Simulation summary

tetragonal SrCrO₂ (#123); r²SCAN+rVV10; elastic shear modulus: 88.5 GPa; Young's modulus of elasticity: 215 GPa
TmNi2B2 (C2/c); DFT (PBE); elastic shear modulus: 68.1 GPa; Young's modulus of elasticity: 180 GPa
rhombohedral NaZn₄As₃ (#160); DFT (r2SCAN); elastic shear modulus: 23 GPa; Young's modulus of elasticity: 61 GPa
Gd3Pt2AuBi3 (P3m1); DFT (r2SCAN); elastic shear modulus: 28 GPa; Young's modulus of elasticity: 76 GPa
monoclinic Cs₂Pb₃S₄ (#15); r²SCAN+rVV10; elastic shear modulus: 10 GPa; Young's modulus of elasticity: 24 GPa
scheelite-type YAsO₄; DFT (r2SCAN); elastic shear modulus: 77 GPa; Young's modulus of elasticity: 198 GPa
tetragonal La₃Ni₂B₂N₃ (#139); DFT (r2SCAN); elastic shear modulus: 72 GPa; Young's modulus of elasticity: 186 GPa
tetragonal LiCo₂AsP (#123); DFT (r2SCAN); elastic shear modulus: 47 GPa; Young's modulus of elasticity: 123 GPa
orthorhombic Cr₂N (#58); DFT (PBE); elastic shear modulus: 130 GPa; Young's modulus of elasticity: 325 GPa; vs expt.: Cr2N (hexagonal, P-31m): Young's modulus = 313.8 GPa
rhombohedral KV(BO₃)₂ (#148); r²SCAN+rVV10; elastic shear modulus: 41 GPa; Young's modulus of elasticity: 102 GPa
hexagonal SrPdAs (#194); DFT (r2SCAN); elastic shear modulus: 31 GPa; Young's modulus of elasticity: 81 GPa
LaPt2Si2 (P4/nmm), no spin; DFT (PBE); elastic shear modulus: 50 GPa; Young's modulus of elasticity: 135 GPa
α-PbO2 (Pbcn); DFT (r2SCAN); elastic shear modulus: 46 GPa; Young's modulus of elasticity: 123 GPa
Rb2VO2(AsO4) (P21); DFT (r2SCAN); elastic shear modulus: 9.5 GPa; Young's modulus of elasticity: 24 GPa
orthorhombic YZr₂Cu₄Si₄ (#71); DFT (PBE); elastic shear modulus: 75 GPa; Young's modulus of elasticity: 190 GPa
orthorhombic SrMg₂Pd (#63); DFT (r2SCAN); elastic shear modulus: 18 GPa; Young's modulus of elasticity: 47 GPa